| compound | symmetry | system | theory | result |
|---|---|---|---|---|
| monoclinic double perovskite Sr$_2$CaMoO$_6$ | - | - | r2SCAN+rVV10 | shear modulus 64 GPa; elastic modulus 165 GPa |
| TiSnO$_4$ | I4$_1$md | spin polarization neglected | r²SCAN | atomic volume 11.3 Å^3/atom |
| HgIn$_4$Te$_3$ | I4/mcm | - | r2SCAN+rVV10 | bulk modulus B$_0$ 36 GPa |
| Bi$_4$Sb$_3$Te | Pm | - | r²SCAN | width of the spectral range with hyperbolic behavior 0.00 eV; C*$_{ab}$ 0.0; color coordinate L* 96; CIELAB red–green component 0.00; CIE 1976 colour parameter b* 0.0; minimum plasma frequency over polarization directions 4.76 eV |